Relaxed structures from a DFT study of Si on C's site at the 90° Shockley partial in C (Fd-3m)

They can include metastable forms and reference structures, such as a clean host or a free molecule. Learned potentials proposed many of the starting structures, and made any amorphous part.

The defect in the dipole's cell (C575Si), relaxed in r2SCAN:
576
Lattice="12.3639 -12.4029 0.0097 13.8274 12.4029 -0.0127 0 0 10.0687" pbc="T T T"
C 12.928 -10.569 0.016
C 14.339 -10.036 0.017
C 9.92 -8.518 0.013
C 14.279 -8.492 0.012
C 11.368 -7.989 0.012
C 15.702 -7.961 0.009
C 6.918 -6.461 0.011
C 11.344 -6.436 0.009
C 15.689 -6.435 0.008
C 12.802 -5.922 0.009
C 12.821 -4.377 0.008
C 17.148 -4.411 0.008
C 14.287 -3.871 0.007
C 18.594 -3.93 0.02
C 5.4 -3.847 0.003
C 9.899 -3.841 0.005
C 18.634 -2.403 0.032
C 22.836 -2.438 0.003
C 9.961 -2.287 0.008
C 14.356 -2.328 0.005
C 2.36 -1.813 0.015
C 11.479 -1.789 0.007
C 15.827 -1.832 -0.001
C 2.196 -0.246 0.033
C 11.629 -0.244 0.017
C 0.709 0.264 0.016
C 4.98 0.317 0.046
C 13.115 0.26 0.004
C 13.248 1.806 0.006
C 17.64 1.757 0.011
C 22.414 1.763 0.004
C 4.834 1.892 0.007
C 8.996 1.928 0.018
C 14.733 2.315 0.004
C 23.835 2.328 0.014
C 10.429 2.375 0.007
C 19.233 3.84 0.038
C 10.484 3.9 0.005
C 14.808 3.861 0.003
C 11.931 4.393 0.004
C 16.291 4.371 0.004
C 20.757 4.353 0.006
C 7.638 5.944 -0.001
C 11.954 5.924 0.004
C 16.313 5.927 0.002
C 9.081 6.43 0.013
C 13.399 6.44 0.001
C 17.783 6.45 0.004
C 9.079 7.936 0.027
C 13.383 7.981 -0.001
C 17.765 8.013 -0.002
C 10.507 8.451 0.001
C 14.82 8.507 -0.001
C 14.757 10.053 -0.002
C 11.862 10.535 -0.008
C 20.081 -1.967 0.133
C 8.775 0.446 0.174
C 19.123 2.278 0.156
C 20.416 -0.505 0.428
C 7.273 0.457 0.843
C 21.905 -0.463 1.095
C 6.946 1.943 1.139
C 7.662 -3.812 1.233
C 7.674 -2.232 1.203
C 9.264 -1.74 1.249
C 18.096 -0.322 1.235
C 15.29 0.242 1.243
C 24.746 0.242 1.25
C 8.326 2.474 1.249
C 5.482 4.458 1.231
C 10.764 -10.587 1.273
C 12.184 -10.051 1.276
C 12.112 -8.503 1.271
C 16.426 -8.47 1.262
C 9.151 -8.024 1.269
C 13.547 -7.98 1.27
C 9.13 -6.448 1.264
C 13.527 -6.438 1.268
C 17.842 -6.44 1.256
C 19.285 -5.96 1.267
C 6.177 -5.934 1.27
C 10.605 -5.924 1.268
C 14.972 -5.924 1.266
C 19.293 -4.462 1.279
C 10.619 -4.364 1.267
C 14.994 -4.39 1.266
C 6.169 -4.345 1.259
C 20.726 -3.983 1.32
C 12.104 -3.859 1.267
C 16.445 -3.893 1.265
C 16.505 -2.356 1.262
C 3.129 -2.319 1.275
C 12.172 -2.313 1.268
C 22.125 -1.96 1.264
C 17.956 -1.883 1.271
C 4.589 -1.76 1.283
C 13.662 -1.807 1.263
C 13.796 -0.263 1.257
C 4.436 -0.198 1.343
C 9.516 -0.19 1.312
C 2.892 0.293 1.304
C 10.973 0.282 1.283
C 11.099 1.831 1.269
C 15.427 1.788 1.264
C 2.715 1.856 1.269
C 21.542 2.224 1.263
C 12.561 2.329 1.266
C 16.934 2.281 1.271
C 4.102 2.404 1.26
C 17.014 3.845 1.266
C 21.494 3.819 1.259
C 12.632 3.871 1.263
C 8.346 3.958 1.259
C 9.784 4.422 1.264
C 14.097 4.381 1.262
C 18.513 4.366 1.285
C 9.8 5.932 1.269
C 14.122 5.926 1.261
C 18.524 5.937 1.271
C 11.237 6.436 1.264
C 15.582 6.445 1.26
C 11.227 7.959 1.264
C 15.564 7.997 1.258
C 12.65 8.49 1.259
C 17.018 8.531 1.258
C 12.594 10.03 1.253
C 14.004 10.566 1.255
C 13.857 12.137 1.256
C 20.727 -2.495 1.36
C 19.867 1.698 1.364
C 19.549 0.149 1.467
C 7.37 -0.159 2.317
C 22.493 0.193 2.443
C 6.206 2.47 2.435
C 12.931 -10.567 2.532
C 14.34 -10.034 2.535
C 9.907 -8.528 2.525
C 14.279 -8.493 2.529
C 11.362 -7.995 2.526
C 15.702 -7.967 2.525
C 6.917 -6.462 2.526
C 11.34 -6.441 2.525
C 15.688 -6.442 2.524
C 8.392 -5.923 2.52
C 12.8 -5.925 2.525
C 17.124 -5.939 2.519
C 12.82 -4.38 2.525
C 17.138 -4.428 2.524
C 8.396 -4.338 2.511
C 18.577 -3.965 2.529
C 14.286 -3.873 2.523
C 5.432 -3.815 2.523
C 9.892 -3.835 2.525
C 18.597 -2.479 2.539
C 22.83 -2.413 2.53
C 9.944 -2.278 2.53
C 14.354 -2.331 2.521
C 5.39 -2.218 2.515
C 2.352 -1.815 2.529
C 11.472 -1.786 2.532
C 15.818 -1.834 2.518
C 7.021 -1.698 2.45
C 15.943 -0.285 2.504
C 24.04 -0.296 2.483
C 2.19 -0.245 2.538
C 11.621 -0.244 2.546
C 17.401 0.187 2.477
C 0.714 0.265 2.522
C 13.117 0.261 2.531
C 17.64 1.738 2.542
C 13.248 1.806 2.525
C 22.337 1.759 2.498
C 4.809 1.942 2.526
C 8.964 1.877 2.517
C 14.732 2.313 2.522
C 23.801 2.32 2.509
C 10.413 2.352 2.525
C 10.476 3.889 2.522
C 14.809 3.862 2.52
C 6.202 3.965 2.473
C 20.754 4.349 2.524
C 11.926 4.387 2.521
C 16.294 4.371 2.521
C 7.632 4.452 2.51
C 11.951 5.921 2.521
C 16.315 5.931 2.519
C 7.639 5.951 2.522
C 9.083 6.431 2.534
C 13.397 6.439 2.519
C 17.791 6.46 2.522
C 9.082 7.933 2.55
C 13.381 7.98 2.517
C 17.775 8.032 2.516
C 10.503 8.461 2.527
C 14.818 8.506 2.515
C 14.753 10.051 2.513
C 11.853 10.543 2.509
C 8.822 0.317 2.553
C 19.245 2.23 2.604
C 19.257 3.82 2.554
C 19.98 -1.953 2.65
C 5.03 0.446 2.698
C 19.65 -0.464 2.942
C 6.52 0.453 3.376
C 18.144 -0.45 3.613
C 21.948 -0.32 3.74
C 6.849 1.932 3.671
C 10.743 -10.59 3.781
C 12.174 -10.053 3.786
C 12.107 -8.506 3.786
C 16.424 -8.464 3.788
C 9.159 -8.009 3.784
C 13.544 -7.982 3.786
C 9.136 -6.442 3.78
C 13.525 -6.441 3.785
C 17.844 -6.439 3.775
C 19.286 -5.951 3.789
C 6.177 -5.937 3.784
C 10.606 -5.921 3.783
C 14.97 -5.928 3.783
C 10.622 -4.365 3.782
C 14.99 -4.396 3.783
C 19.293 -4.448 3.798
C 6.169 -4.348 3.778
C 20.728 -3.962 3.821
C 12.106 -3.86 3.783
C 16.437 -3.904 3.781
C 7.658 -3.814 3.769
C 16.491 -2.379 3.78
C 3.119 -2.327 3.781
C 12.176 -2.315 3.784
C 7.666 -2.229 3.751
C 17.925 -1.933 3.769
C 22.094 -1.898 3.78
C 4.557 -1.76 3.779
C 13.665 -1.808 3.781
C 9.225 -1.741 3.809
C 13.8 -0.262 3.783
C 4.288 -0.191 3.84
C 15.286 0.242 3.769
C 24.735 0.245 3.753
C 2.843 0.288 3.806
C 10.923 0.288 3.818
C 11.088 1.831 3.788
C 15.43 1.789 3.779
C 2.711 1.86 3.786
C 12.557 2.326 3.781
C 16.947 2.288 3.777
C 21.582 2.292 3.787
C 4.102 2.419 3.786
C 8.29 2.393 3.759
C 17.018 3.846 3.779
C 21.524 3.849 3.778
C 8.328 3.921 3.768
C 12.63 3.87 3.779
C 9.774 4.404 3.78
C 14.095 4.38 3.777
C 18.518 4.356 3.79
C 5.485 4.455 3.752
C 9.794 5.922 3.786
C 14.121 5.926 3.776
C 18.526 5.934 3.78
C 11.235 6.43 3.779
C 15.58 6.444 3.776
C 11.225 7.955 3.778
C 15.562 7.995 3.773
C 12.649 8.49 3.774
C 17.013 8.529 3.772
C 12.593 10.034 3.77
C 14.005 10.568 3.77
C 13.86 12.138 3.76
C 20.719 -2.456 3.855
C 9.369 -0.195 3.858
C 20.121 1.726 3.853
C 20.497 0.175 3.986
C 6.428 -0.178 4.83
C 12.929 -10.568 5.047
C 14.339 -10.036 5.049
C 9.913 -8.522 5.044
C 14.279 -8.492 5.046
C 11.364 -7.991 5.044
C 15.702 -7.96 5.043
C 6.918 -6.46 5.044
C 11.341 -6.439 5.043
C 15.69 -6.434 5.042
C 8.394 -5.925 5.036
C 12.8 -5.924 5.043
C 17.13 -5.929 5.036
C 12.82 -4.379 5.042
C 17.148 -4.41 5.042
C 8.401 -4.348 5.027
C 14.287 -3.872 5.041
C 5.4 -3.845 5.037
C 9.898 -3.842 5.039
C 22.827 -2.423 5.035
C 5.342 -2.29 5.027
C 9.96 -2.288 5.042
C 14.356 -2.329 5.039
C 2.36 -1.812 5.05
C 11.478 -1.79 5.041
C 15.827 -1.834 5.033
C 6.797 -1.723 4.962
C 15.992 -0.291 5.002
C 24.089 -0.288 5.014
C 17.546 0.192 4.962
C 22.641 0.19 4.98
C 0.709 0.265 5.049
C 13.114 0.26 5.037
C 17.681 1.74 5.004
C 13.246 1.806 5.038
C 22.371 1.763 5.037
C 4.834 1.893 5.041
C 19.251 2.23 5.042
C 14.729 2.314 5.032
C 23.812 2.33 5.035
C 6.207 2.45 4.968
C 10.428 2.375 5.041
C 19.261 3.823 5.042
C 10.484 3.899 5.04
C 14.808 3.861 5.034
C 6.198 3.955 5.001
C 7.631 4.442 5.024
C 11.93 4.394 5.038
C 16.292 4.371 5.033
C 20.754 4.353 5.036
C 7.638 5.945 5.033
C 11.954 5.924 5.037
C 16.313 5.928 5.033
C 9.08 6.433 5.046
C 13.398 6.441 5.035
C 17.783 6.454 5.033
C 13.383 7.982 5.033
C 17.764 8.016 5.03
C 10.503 8.459 5.033
C 14.82 8.508 5.032
C 14.757 10.054 5.032
C 11.856 10.541 5.025
C 18.595 -3.927 5.054
C 18.633 -2.397 5.062
C 2.196 -0.246 5.066
C 11.628 -0.245 5.051
C 4.981 0.318 5.08
C 8.996 1.928 5.053
C 9.077 7.941 5.059
C 20.077 -1.938 5.15
C 8.775 0.446 5.208
C 20.406 -0.456 5.441
C 7.273 0.457 5.877
C 21.902 -0.449 6.125
C 7.674 -2.232 6.237
C 6.946 1.943 6.173
C 10.766 -10.586 6.296
C 12.185 -10.051 6.301
C 12.113 -8.503 6.302
C 16.426 -8.469 6.296
C 9.152 -8.023 6.301
C 13.547 -7.98 6.303
C 9.131 -6.447 6.298
C 13.527 -6.438 6.301
C 17.842 -6.44 6.29
C 19.285 -5.958 6.3
C 6.177 -5.933 6.301
C 10.605 -5.923 6.301
C 14.972 -5.924 6.3
C 19.292 -4.459 6.312
C 10.62 -4.364 6.3
C 14.994 -4.39 6.3
C 6.169 -4.344 6.292
C 20.724 -3.975 6.347
C 12.105 -3.859 6.301
C 16.445 -3.893 6.299
C 7.662 -3.812 6.267
C 16.505 -2.356 6.296
C 3.129 -2.319 6.309
C 12.173 -2.313 6.302
C 17.955 -1.883 6.304
C 22.119 -1.949 6.297
C 4.589 -1.76 6.317
C 13.663 -1.807 6.297
C 9.264 -1.74 6.284
C 13.797 -0.263 6.29
C 18.098 -0.322 6.267
C 9.516 -0.19 6.346
C 15.292 0.242 6.273
C 24.745 0.244 6.28
C 2.892 0.293 6.338
C 10.973 0.282 6.318
C 19.866 1.706 6.329
C 11.099 1.83 6.303
C 15.43 1.788 6.279
C 2.715 1.856 6.302
C 21.547 2.228 6.3
C 12.561 2.329 6.299
C 16.938 2.282 6.273
C 4.102 2.404 6.293
C 8.326 2.474 6.283
C 17.015 3.846 6.286
C 21.495 3.822 6.292
C 12.632 3.871 6.296
C 8.346 3.958 6.293
C 9.784 4.423 6.297
C 14.097 4.381 6.294
C 18.514 4.368 6.292
C 5.482 4.458 6.266
C 9.8 5.933 6.302
C 14.122 5.926 6.293
C 18.524 5.938 6.288
C 11.237 6.436 6.296
C 15.582 6.445 6.292
C 11.226 7.961 6.295
C 15.564 7.997 6.292
C 12.65 8.491 6.291
C 17.018 8.531 6.291
C 12.593 10.031 6.285
C 14.004 10.567 6.288
C 13.856 12.137 6.287
C 20.721 -2.48 6.384
C 4.436 -0.198 6.377
C 19.55 0.156 6.492
C 7.37 -0.159 7.351
C 8.396 -4.337 7.544
C 5.39 -2.219 7.549
C 7.021 -1.698 7.485
C 15.946 -0.282 7.536
C 24.044 -0.298 7.515
C 17.403 0.195 7.503
C 22.507 0.188 7.482
C 17.61 1.759 7.537
C 22.389 1.767 7.524
C 14.738 2.314 7.55
C 19.118 2.288 7.49
C 23.829 2.321 7.528
C 6.205 2.47 7.47
C 6.202 3.965 7.507
C 16.294 4.371 7.55
C 7.632 4.452 7.544
C 16.316 5.93 7.55
C 13.382 7.979 7.55
C 17.776 8.03 7.548
C 14.818 8.505 7.549
C 14.754 10.051 7.547
C 11.856 10.54 7.541
C 12.931 -10.568 7.564
C 14.34 -10.034 7.567
C 9.918 -8.521 7.556
C 14.279 -8.493 7.562
C 11.367 -7.991 7.559
C 15.702 -7.968 7.559
C 6.917 -6.461 7.559
C 11.343 -6.438 7.559
C 15.688 -6.442 7.558
C 8.394 -5.919 7.553
C 12.802 -5.923 7.559
C 17.124 -5.94 7.553
C 12.822 -4.378 7.559
C 17.137 -4.43 7.558
C 18.575 -3.968 7.563
C 14.287 -3.871 7.558
C 5.432 -3.817 7.557
C 9.893 -3.834 7.559
C 18.594 -2.485 7.572
C 22.834 -2.42 7.559
C 9.944 -2.277 7.564
C 14.355 -2.329 7.555
C 2.352 -1.815 7.562
C 11.472 -1.785 7.566
C 15.82 -1.832 7.552
C 2.19 -0.245 7.572
C 11.623 -0.243 7.58
C 0.714 0.264 7.555
C 8.822 0.317 7.588
C 13.119 0.262 7.564
C 13.252 1.806 7.557
C 4.809 1.942 7.56
C 8.965 1.877 7.551
C 10.414 2.352 7.559
C 19.228 3.843 7.554
C 10.476 3.889 7.556
C 14.81 3.862 7.551
C 11.927 4.387 7.555
C 20.756 4.352 7.552
C 11.952 5.921 7.554
C 7.639 5.951 7.555
C 9.082 6.432 7.565
C 13.397 6.438 7.552
C 17.791 6.456 7.551
C 9.081 7.935 7.579
C 10.504 8.458 7.556
C 19.978 -1.971 7.674
C 5.029 0.445 7.732
C 19.669 -0.495 7.975
C 6.52 0.453 8.41
C 18.149 -0.44 8.648
C 6.849 1.932 8.705
C 10.756 -10.591 8.815
C 12.18 -10.054 8.821
C 12.11 -8.505 8.82
C 16.424 -8.464 8.823
C 9.177 -7.982 8.818
C 13.546 -7.982 8.821
C 9.148 -6.429 8.814
C 13.526 -6.44 8.819
C 17.844 -6.44 8.809
C 19.285 -5.953 8.823
C 6.176 -5.939 8.818
C 10.612 -5.913 8.817
C 14.97 -5.927 8.817
C 19.293 -4.451 8.832
C 10.625 -4.36 8.816
C 14.991 -4.395 8.817
C 6.168 -4.35 8.813
C 12.108 -3.857 8.817
C 16.438 -3.903 8.816
C 7.658 -3.814 8.803
C 16.493 -2.376 8.815
C 3.119 -2.328 8.815
C 12.178 -2.313 8.819
C 7.666 -2.23 8.785
C 17.928 -1.929 8.805
C 22.114 -1.925 8.814
C 4.557 -1.761 8.813
C 13.667 -1.806 8.815
C 9.225 -1.74 8.843
C 21.982 -0.371 8.78
C 13.802 -0.261 8.817
C 15.287 0.245 8.803
C 24.74 0.242 8.788
C 2.842 0.287 8.84
C 11.09 1.831 8.822
C 15.43 1.792 8.813
C 2.71 1.859 8.82
C 12.56 2.327 8.815
C 16.937 2.296 8.811
C 21.739 2.343 8.806
C 4.101 2.419 8.821
C 8.29 2.393 8.793
C 17.01 3.85 8.813
C 8.328 3.921 8.802
C 12.632 3.87 8.814
C 21.562 3.876 8.809
C 9.775 4.405 8.813
C 14.097 4.379 8.811
C 18.505 4.359 8.823
C 5.484 4.454 8.787
C 9.794 5.922 8.819
C 14.122 5.925 8.811
C 18.524 5.933 8.815
C 11.236 6.429 8.813
C 15.581 6.442 8.81
C 11.227 7.952 8.811
C 15.562 7.994 8.807
C 12.65 8.488 8.808
C 17.014 8.526 8.807
C 12.596 10.031 8.803
C 14.007 10.566 8.804
C 13.862 12.136 8.795
C 20.729 -3.969 8.855
C 20.725 -2.47 8.889
C 4.287 -0.192 8.874
C 9.37 -0.195 8.892
C 10.924 0.288 8.852
Si 20.094 1.71 8.872
C 20.568 0.021 9.048
C 6.428 -0.178 9.865
C 6.796 -1.724 9.996
C 15.99 -0.288 10.039
C 17.537 0.2 10.008
C 22.655 0.175 10.018
C 6.207 2.45 10.002
C 6.198 3.955 10.036
C 8.396 -5.923 10.071
C 17.13 -5.93 10.071
C 8.401 -4.347 10.062
C 5.342 -2.291 10.062
C 24.097 -0.294 10.052
C 7.631 4.442 10.058
